DFT results

fluorinated α-Al2O3(0001), with 15.3 F per nm², reaction Al* + 3 F* + 3 CF3COOH(g) → Al vacancy + Al(CF3COO)3(g) + 3 HF(g) at a top Al atom (originally bonded to 3 O and 3 F), 1.37 nm² cell; r2SCAN+rVV10 (remark: this method missed its lab check on which materials etch); overall reaction energy, normalized per atom removed: 4.78 eV
HfF4 (100), reaction Hf* + 4 F* + 4 CF3COOH(g) → Hf vacancy + Hf(CF3COO)4(g) + 4 HF(g) at a top Hf atom (originally bonded to 6 F), surface unit cell of 1.52 nm²; ωB97M-V//r2SCAN+rVV10 (remark: r2SCAN+rVV10 missed its lab check on which materials etch); overall reaction energy, normalized per atom removed: 4.21 eV
F-covered monoclinic ZrO2(-111), 18.0 F atoms/nm², reaction Zr* + 4 F* + 4 Hacac(g) → Zr vacancy + Zr(acac)4(g) + 4 HF(g) at a top Zr atom (originally bonded to 6 F; already out on the surface, 6.4 Å from its lattice site), after surface restructuring, in a cell of 1.33 nm²; HSE06-D3(BJ)//r2SCAN+rVV10 (remark: r2SCAN+rVV10 missed its lab check on which materials etch; the surface has many rebuilt forms, and lower ones may exist; the surface is metastable, as it has a lower form); overall reaction energy, normalized per atom removed: 2.63 eV
YF3(010), reaction Y* + 3 F* + SiBr4(g) → Y vacancy + YF2Br(g) + SiFBr3(g) at a top Y atom (originally bonded to 8 F), 1.66 nm² cell; r2SCAN+rVV10 (remark: this method missed its lab check on which materials etch); overall reaction energy, normalized per atom removed: 5.95 eV